{"compound": "Ba3FeSn2O9", "space_group": "P-3m1, #164", "system": "uniaxial [11-20] strain of -1.6%", "method": "PBEsol", "atomic volume [Å3/atom]": 13.3}
{"compound": "KAgO2", "space_group": "Pmmm", "system": "-2% biaxial strain in the (001) plane", "method": "r2SCAN", "atomic volume [Å3/atom]": 15.2}